According to r2SCAN+rVV10, Hg2InBi5(010) surface (#8) has a γ_surf of 0.4 J/m². At the r2SCAN meta-GGA level, Cu4Al(100) surface (#198) shows a γ_surf of 1.8 J/m². At the r2SCAN meta-GGA level, the (100) surface of Ti4CO (I41md) shows a γ_surf of 2.4 J/m². According to r2SCAN meta-GGA, La7MnTa8O8N16(100) surface (#1) (remark: may be polar) has a γ_surf of 1.4 J/m².